Calculated properties

Compound, Space group, System, Functional, Remark, E_surf [J/m^2]
silver zinc indium sulfide (Ag2ZnIn2S5), Cm, (010) surface plane, r²SCAN, -, 0.46
Ta-W compound Ta3W13, Amm2, (113) surface plane, r²SCAN, -, 3.68
cesium indium arsenide (Cs3InAs2), Ibam, (010) surface plane, r2SCAN+rVV10, -, 0.19
hafnium tantalum silicide (HfTa11Si24), C2, (130) surface plane, r²SCAN, -, 2.29
BaLi2GeTe4(110), I-42m, -, r²SCAN, -, 0.34
Ta3B4, Immm, (150) surface, r²SCAN, -, 2.90
ordered Sn0.75Ge0.25(111), P-4m2, -, r2SCAN+rVV10, -, 0.82
Pt-Cu-Ga compound Pt6CuGa, Fm-3m, (111) surface plane, r²SCAN, -, 1.54
LiTi5Te10, P-1, "(01-1) surface, another cut", r2SCAN+rVV10, -, 0.25
La-Au-Bi compound LaAuBi2, P4/nmm, (113) surface plane, r2SCAN+rVV10, -, 0.86
ruthenium iridium silicide (RuIr2Si2), P-6m2, (11-23) surface plane, r²SCAN, -, 1.11
Si3As4(211), P-43m, -, r²SCAN, may be polar, 0.85